Simulation summary

Q: What does PET-OMAD-S (machine-learned potential) give for the (11-20) surface of rhombohedral SnPb₃S₃Se [R3m] (slab thickness = 10.4 Å) (remark: doubtful: the cell's symmetry or starting geometry may have kept it from a lower structure)?
A: The specific surface energy is 0.47 J/m².